Computed values

| formula | theory | result |
|---|---|---|
| Cd₀.₆₂₅Zn₀.₃₇₅Se/MgSe₀.₈₁₂₅S₀.₁₈₇₅ grown on InP(001) | HSE06 with spin–orbit coupling | conduction band lineup (second layer measured from the first layer) 1.06 eV; valence band lineup (first layer measured from the second layer) 0.931 eV; calculated bandgap of the first layer 1.62 eV; calculated bandgap of the second layer 3.61 eV |
| In0.875Ga0.125As0.4375P0.5625/In0.3125Al0.6875As0.75P0.25 on In0.3125Al0.6875As0.75P0.25(001) | HSE06 with spin–orbit coupling | conduction band lineup (second layer measured from the first layer) 0.656 eV; valence band lineup (first layer measured from the second layer) 0.308 eV; calculated bandgap of the first layer 0.965 eV; calculated bandgap of the second layer 1.93 eV |
| Ga0.75In0.25As/Al0.5In0.5P grown on Al0.5In0.5P(001) | HSE06 with spin–orbit coupling | conduction band lineup (second layer measured from the first layer) 0.404 eV; valence band lineup (first layer measured from the second layer) 0.853 eV; calculated bandgap of the first layer 0.934 eV; calculated bandgap of the second layer 2.19 eV |
| In₀.₃₁₂₅Ga₀.₆₈₇₅As₀.₂₅Sb₀.₇₅/In₀.₂₅Al₀.₇₅As₀.₁₂₅Sb₀.₈₇₅ grown on GaSb(001) | HSE06 with spin–orbit coupling | conduction band lineup (second layer measured from the first layer) 0.822 eV; valence band lineup (first layer measured from the second layer) 0.240 eV; calculated bandgap of the first layer 0.313 eV; calculated bandgap of the second layer 1.37 eV |
| In₀.₈₇₅Ga₀.₁₂₅As₀.₄₃₇₅P₀.₅₆₂₅/Ga₀.₁₂₅In₀.₈₇₅P grown on In₀.₂₅Ga₀.₇₅As(001) | HSE06 with spin–orbit coupling | conduction band lineup (second layer measured from the first layer) 0.199 eV; valence band lineup (first layer measured from the second layer) 0.301 eV; calculated bandgap of the first layer 0.962 eV; calculated bandgap of the second layer 1.46 eV |
| GaSb/In0.75Al0.25P on GaAs0.3125Sb0.6875(001) | HSE06 with spin–orbit coupling | conduction band lineup (second layer measured from the first layer) -0.239 eV; valence band lineup (first layer measured from the second layer) 1.12 eV; calculated bandgap of the first layer 0.701 eV; calculated bandgap of the second layer 1.59 eV |
| In0.4375Ga0.5625As/AlAs0.5625Sb0.4375 on InP(001) | HSE06 with spin–orbit coupling | conduction band lineup (second layer measured from the first layer) 0.804 eV; valence band lineup (first layer measured from the second layer) 0.121 eV; calculated bandgap of the first layer 0.627 eV; calculated bandgap of the second layer 1.55 eV |
| Al0.625Ga0.375N/Al0.1875Ga0.8125N on Al0.625Ga0.375N(0001) | HSE06 with spin–orbit coupling | conduction band lineup (second layer measured from the first layer) -0.538 eV; calculated bandgap of the first layer 4.61 eV; calculated bandgap of the second layer 3.66 eV |
| Ga₀.₆₈₇₅In₀.₃₁₂₅As/In₀.₂₅Al₀.₆₈₇₅Ga₀.₀₆₂₅As grown on In₀.₂₅Al₀.₇₅As(001) | HSE06 with spin–orbit coupling | conduction band lineup (second layer measured from the first layer) 0.732 eV; valence band lineup (first layer measured from the second layer) 0.387 eV; calculated bandgap of the first layer 0.801 eV; calculated bandgap of the second layer 1.92 eV |
| In0.375Ga0.625As/In0.25Al0.75As on In0.375Ga0.625As(001) | HSE06 with spin–orbit coupling | conduction band lineup (second layer measured from the first layer) 0.743 eV; valence band lineup (first layer measured from the second layer) 0.379 eV; calculated bandgap of the first layer 0.743 eV; calculated bandgap of the second layer 1.86 eV |
| In₀.₅Ga₀.₅As₀.₉₃₇₅P₀.₀₆₂₅/InP₀.₈₇₅As₀.₁₂₅ grown on InP(001) | HSE06 with spin–orbit coupling | conduction band lineup (second layer measured from the first layer) 0.201 eV; valence band lineup (first layer measured from the second layer) 0.336 eV; calculated bandgap of the first layer 0.698 eV; calculated bandgap of the second layer 1.23 eV |
| Ga₀.₃₁₂₅In₀.₆₈₇₅As/In₀.₃₁₂₅Al₀.₆₈₇₅As₀.₇₅Sb₀.₂₅ grown on In₀.₆₂₅Al₀.₃₇₅As(001) | HSE06 with spin–orbit coupling | conduction band lineup (second layer measured from the first layer) 0.926 eV; valence band lineup (first layer measured from the second layer) 0.0432 eV; calculated bandgap of the first layer 0.464 eV; calculated bandgap of the second layer 1.43 eV |
| In₀.₅₆₂₅Ga₀.₄₃₇₅As₀.₈₇₅P₀.₁₂₅/InP₀.₅As₀.₅ grown on InP(001) | HSE06 with spin–orbit coupling | conduction band lineup (second layer measured from the first layer) 0.0352 eV; valence band lineup (first layer measured from the second layer) 0.0918 eV; calculated bandgap of the first layer 0.707 eV; calculated bandgap of the second layer 0.834 eV |
| InSb₀.₁₂₅As₀.₈₇₅/In₀.₁₈₇₅Al₀.₈₁₂₅As₀.₄₃₇₅Sb₀.₅₆₂₅ grown on In₀.₇₅Al₀.₂₅As(001) | HSE06 with spin–orbit coupling | conduction band lineup (second layer measured from the first layer) 1.22 eV; valence band lineup (first layer measured from the second layer) 0.151 eV; calculated bandgap of the first layer 0.139 eV; calculated bandgap of the second layer 1.51 eV |
| GaAs/Ga₀.₆₈₇₅Al₀.₃₁₂₅As grown on GaAs(001) | HSE06 with spin–orbit coupling | conduction band lineup (second layer measured from the first layer) 0.233 eV; valence band lineup (first layer measured from the second layer) 0.180 eV; calculated bandgap of the first layer 1.30 eV; calculated bandgap of the second layer 1.72 eV |
| InAs/Al₀.₅₆₂₅Ga₀.₄₃₇₅P₀.₁₈₇₅Sb₀.₈₁₂₅ grown on InP(001) | HSE06 with spin–orbit coupling | conduction band lineup (second layer measured from the first layer) 1.14 eV; valence band lineup (first layer measured from the second layer) -0.272 eV; calculated bandgap of the first layer 0.319 eV; calculated bandgap of the second layer 1.18 eV |
| InAs/In₀.₂₅Al₀.₆₂₅Ga₀.₁₂₅As₀.₃₇₅Sb₀.₆₂₅ grown on InP(001) | HSE06 with spin–orbit coupling | conduction band lineup (second layer measured from the first layer) 1.18 eV; valence band lineup (first layer measured from the second layer) -0.246 eV; calculated bandgap of the first layer 0.319 eV; calculated bandgap of the second layer 1.25 eV |
| Ga₀.₅In₀.₅As/Al₀.₁₈₇₅In₀.₈₁₂₅P grown on In₀.₃₇₅Ga₀.₆₂₅As(001) | HSE06 with spin–orbit coupling | conduction band lineup (second layer measured from the first layer) 0.510 eV; valence band lineup (first layer measured from the second layer) 0.594 eV; calculated bandgap of the first layer 0.708 eV; calculated bandgap of the second layer 1.81 eV |
| Si0.84375Ge0.15625/Si0.875Sn0.125 on Si0.75Ge0.25(001) | HSE06 with spin–orbit coupling | conduction band lineup (second layer measured from the first layer) -0.00275 eV; valence band lineup (first layer measured from the second layer) -0.286 eV; calculated bandgap of the first layer 1.01 eV; calculated bandgap of the second layer 0.721 eV |
| In0.0625Ga0.9375As/AlAs on GaAs(001) | HSE06 with spin–orbit coupling | conduction band lineup (second layer measured from the first layer) 0.169 eV; valence band lineup (first layer measured from the second layer) 0.611 eV; calculated bandgap of the first layer 1.19 eV; calculated bandgap of the second layer 1.97 eV |
| In₀.₃₁₂₅Ga₀.₆₈₇₅As₀.₇₅Sb₀.₂₅/In₀.₃₇₅Al₀.₃₇₅Ga₀.₂₅As grown on InP(001) | HSE06 with spin–orbit coupling | conduction band lineup (second layer measured from the first layer) 0.255 eV; valence band lineup (first layer measured from the second layer) 0.421 eV; calculated bandgap of the first layer 0.495 eV; calculated bandgap of the second layer 1.17 eV |
| Ga₀.₁₂₅In₀.₈₇₅As/AlSb₀.₅As₀.₅ grown on In₀.₃₇₅Al₀.₆₂₅As(001) | HSE06 with spin–orbit coupling | conduction band lineup (second layer measured from the first layer) 0.984 eV; valence band lineup (first layer measured from the second layer) 0.114 eV; calculated bandgap of the first layer 0.376 eV; calculated bandgap of the second layer 1.47 eV |
| Ga₀.₈₁₂₅In₀.₁₈₇₅Sb/In₀.₀₆₂₅Al₀.₅Ga₀.₄₃₇₅As₀.₀₆₂₅Sb₀.₉₃₇₅ grown on GaSb(001) | HSE06 with spin–orbit coupling | conduction band lineup (second layer measured from the first layer) 0.465 eV; valence band lineup (first layer measured from the second layer) 0.294 eV; calculated bandgap of the first layer 0.425 eV; calculated bandgap of the second layer 1.18 eV |
| InSb₀.₁₈₇₅As₀.₈₁₂₅/AlSb grown on InAs(001) | HSE06 with spin–orbit coupling | conduction band lineup (second layer measured from the first layer) 1.30 eV; valence band lineup (first layer measured from the second layer) 0.00526 eV; calculated bandgap of the first layer 0.112 eV; calculated bandgap of the second layer 1.42 eV |